{"compound": "amorphous InGaZnO₄ generated with a cooling rate of 270 K/ps", "system": "In atom (bonded to 5 O; 3.05 Å from the defect) at interstitial H (charge +1; as a hydroxyl; nearest metals In at 2.7 Å, Zn at 2.8 Å, In at 2.8 Å, In at 3.1 Å and In at 3.1 Å)", "method": "HSE06 on r2SCAN geometries", "remark": "such values missed their lab check, which had only other elements; a learned potential made the glass; includes a lasting rearrangement of the glass", "quadrupole coupling C_Q of ¹¹⁵In [MHz]": -276}